Computed values

| Compound | Symmetry | Method | Result |
|---|---|---|---|
| tetragonal TbLuCu2O2Se2 | P4mm, No. 99 | r2SCAN meta-GGA | electron DOS effective mass 0.25 mₑ; 300 K effective density of conduction-band states NC 3.2e+18 per cm³; energy separation to the next conduction band 0.68 eV; hole mass 0.83 mₑ; hole density-of-states effective mass 2.7 mₑ; valence band effective density of states Nv at 300 K 1.1e+20 per cm³ |
| triclinic BaV13O18 | P1, No. 1 | r2SCAN+U | electron DOS effective mass 7.3 mₑ; 300 K effective density of conduction-band states NC 5e+20 per cm³; splitting between the lowest CB and the next like-spin CB 0.02 eV; E_CBM(opposite spin) − E_CBM 0.06 eV; hole mass 15 mₑ; hole density-of-states effective mass 9.7 mₑ |